Simulation summary

formula & symmetry & system & functional & DOS near E$_F$ (about ±0.4 eV) [states/eV per atom] \\
\hline
C$_7$Hf$_3$Nb$_3$Ta & Cm & - & r2SCAN+SOC & 0.268 \\
Ni$_2$Si$_2$Yb & Fmmm & - & TM & 0.621 \\
Nb4Rh & R-3m & - & r2SCAN meta-GGA & 0.861 \\
Nb$_2$MoRu$_4$Ag & P4/mmm, #123 & neutral Ru$_{Ag}$, 32-atom cell & r2SCAN+SOC & 0.876 \\
CoSn$_2$ & I4/mcm & - & DFT-LDA & 0.579 \\
NiTi$_2$ & Fd$\bar{3}$m & substitutional W on the Ti site (6-fold site), 1 in every 16 substituted & HISS & 0.461 \\
Hf3PtCu2Zn3 & P31m & neutral C interstitial, 27-atom cell & HSE06 hybrid DFT & 0.487 \\
CaScSn$_6$ & P4/mmm & substitutional Nb on the Sc site, 1 in every 4 substituted & GGA-PBEsol & 0.522 \\